DFT results

α-quartz SiO<sub>2</sub>(0001) with a geminal silanol surface concentration of 9.7 × 10¹⁴ cm⁻², surface O atom (bonded to H and Si, and to Al of the adsorbate; donating an H bond to O; level with the adsorbate-free surface's top heavy atom) beside intact adsorbed AlMe2(OiPr), coverage 0.70 per nm²
functional: PBEsol ΔSCF on r2SCAN+rVV10 geometries
remark: its lab check passed, but had no case like this
O 1s XPS binding energy referred to the vacuum level of the surface before adsorption and calibrated to a single measured peak: 538.90 eV
O 1s BE shift from the substrate signal: 0.92 eV